DFT results

tetragonal CrF₃ (chromium(III) fluoride) (space group No. 127)
functional: r2SCAN+U shifted to the HSE06 gap
zero-frequency electronic refractive index: 1.53
optical dielectric constant: 2.36
refractive index n (λ = 589 nm): 1.55
long-wavelength Δn: 0.006
double refraction for 589 nm light: 0.007
Abbe number (ν_d): 52
measured: CrF3 (R-3c): refractive index = 1.568 (at 589 nm, middle principal value)

rhombohedral Cl₆KRu (space group No. 148)
functional: r2SCAN+rVV10 shifted to the HSE06 gap
zero-frequency electronic refractive index: 2.45
optical dielectric constant: 6.01
refractive index n (λ = 589 nm): 2.81
long-wavelength Δn: 0.055
double refraction for 589 nm light: 0.228
lowest photon energy with direct absorption coefficient α_dir ≥ 1 μm⁻¹: 1.84 eV

orthorhombic Ag₂CaSe₄Sn (space group No. 23)
functional: r2SCAN+rVV10 shifted to the HSE06 gap
zero-frequency electronic refractive index: 2.72
optical dielectric constant: 7.38
refractive index n (λ = 589 nm): 3.17
long-wavelength Δn: 0.246
double refraction for 589 nm light: 0.665
lowest photon energy with direct absorption coefficient α_dir ≥ 1 μm⁻¹: 1.94 eV

monoclinic AgPSe₃ (space group No. 12)
functional: r2SCAN+rVV10 shifted to the HSE06 gap
zero-frequency electronic refractive index: 3.09
optical dielectric constant: 9.57
refractive index n (λ = 589 nm): 3.74
long-wavelength Δn: 0.394
double refraction for 589 nm light: 0.839
lowest photon energy with direct absorption coefficient α_dir ≥ 1 μm⁻¹: 1.75 eV